[HSE06 on r2SCAN geometries] GaAs (F-43m), Zn on Ga's site at the As core of the perfect 60° dislocation, Burgers vector 1/2⟨110⟩, line along ⟨110⟩, glide plane (111), core structure: glide set, with a 5/7 ring and a single period, one defect per 16.0 Å of line (remark: the same calculation in r2SCAN missed its lab check in Si; includes the potential of a charged line, which depends on the cell): defect–dislocation interaction energy, attraction counted as positive, Fermi energy 0.17 eV above the valence band edge = 1.15 eV, defect–dislocation interaction energy, attraction counted as positive, Fermi energy 1.08 eV above the valence band edge = 0.30 eV